DFT results

With r2SCAN+rVV10, we obtain for AlTeBr (Pnnm) a compression modulus of 19 GPa. Calculations on CaMgSiO$_{4}$ olivine with a search for surface states (r2SCAN) yield a theoretical extent of occupied surface states into the band gap of 0.22 eV.